Formula; System; Theory; Remark; Segregation energy from a substitutional site in bulk Mo (negative if bound) [eV]
palladium at the Σ17 (530)[001] symmetric tilt boundary of bcc Mo; substituting for Mo 1.9 Å from the boundary plane, one solute atom per 0.87 nm²; r2SCAN; this method missed its lab check; -0.87